{"formula": "In2TeSe", "sg": "R3m", "case": "2D sheet, 3-layer slab", "xc": "DFT (LDA)", "remark": "doubtful", "ionisation energy [eV]": 4.93}